Computed values

[r²SCAN] CaSbF5 (space group C2/c): mean Bader atomic volume of calcium = 12.2 Å³, mean Bader atomic volume of antimony = 16.3 Å³, mean Bader atomic volume of fluorine = 18.0 Å³
[r²SCAN+rVV10] ZnBeTe2 (space group Cm): mean Bader atomic volume of zinc = 16.4 Å³, mean Bader atomic volume of beryllium = 3.1 Å³, mean Bader atomic volume of tellurium = 40.5 Å³
[r²SCAN] Y4CoAg (space group F-43m): mean Bader atomic volume of yttrium = 20.6 Å³, mean Bader atomic volume of cobalt = 30.2 Å³, mean Bader atomic volume of silver = 32.0 Å³
[r²SCAN+rVV10] TlCaLaCl6 (space group P-31c): mean Bader atomic volume of thallium = 33.1 Å³, mean Bader atomic volume of calcium = 13.1 Å³, mean Bader atomic volume of lanthanum = 21.0 Å³, mean Bader atomic volume of chlorine = 36.3 Å³
[r²SCAN] CaNi2Si (space group R-3m): mean Bader atomic volume of calcium = 14.4 Å³, mean Bader atomic volume of nickel = 17.1 Å³, mean Bader atomic volume of silicon = 18.8 Å³
[r²SCAN] Nd2Fe2O3Se2 (space group I4/mmm): mean Bader atomic volume of neodymium = 17.6 Å³, mean Bader atomic volume of iron = 10.6 Å³, mean Bader atomic volume of oxygen = 12.8 Å³, mean Bader atomic volume of selenium = 28.2 Å³
[r²SCAN] Ca2Cu7Ga (space group P-4m2): mean Bader atomic volume of calcium = 13.5 Å³, mean Bader atomic volume of copper = 17.0 Å³, mean Bader atomic volume of gallium = 17.7 Å³
[r²SCAN+U+rVV10] RbCuBr3 (space group I4/mmm): mean Bader atomic volume of rubidium = 27.9 Å³, mean Bader atomic volume of copper = 12.2 Å³, mean Bader atomic volume of bromine = 33.3 Å³
[r²SCAN] RhPd5In2 (space group Pbam): mean Bader atomic volume of rhodium = 16.4 Å³, mean Bader atomic volume of palladium = 16.3 Å³, mean Bader atomic volume of indium = 14.4 Å³
[r²SCAN] Zr5Ga6 (space group Cmmm): mean Bader atomic volume of zirconium = 16.5 Å³, mean Bader atomic volume of gallium = 20.9 Å³
[r²SCAN+rVV10] WTeSe (space group C2/m): mean Bader atomic volume of tungsten = 14.9 Å³, mean Bader atomic volume of tellurium = 31.1 Å³, mean Bader atomic volume of selenium = 25.8 Å³
[r²SCAN] Sr2PaN3 (space group Fddd): mean Bader atomic volume of strontium = 17.6 Å³, mean Bader atomic volume of protactinium = 17.2 Å³, mean Bader atomic volume of nitrogen = 17.1 Å³
[r²SCAN] Hf2FeCu3Al2 (space group P3m1): mean Bader atomic volume of hafnium = 14.3 Å³, mean Bader atomic volume of iron = 18.4 Å³, mean Bader atomic volume of copper = 18.0 Å³, mean Bader atomic volume of aluminum = 9.6 Å³
[r²SCAN] BaPd3Ga2 (space group P6/mmm): mean Bader atomic volume of barium = 24.5 Å³, mean Bader atomic volume of palladium = 20.5 Å³, mean Bader atomic volume of gallium = 14.8 Å³
[r²SCAN] LiTaSiO5 (space group P21/c): mean Bader atomic volume of lithium = 3.3 Å³, mean Bader atomic volume of tantalum = 8.9 Å³, mean Bader atomic volume of silicon = 2.8 Å³, mean Bader atomic volume of oxygen = 16.1 Å³
[r²SCAN] ZrPt6Ga (space group P4/mmm): mean Bader atomic volume of zirconium = 11.2 Å³, mean Bader atomic volume of platinum = 17.2 Å³, mean Bader atomic volume of gallium = 10.7 Å³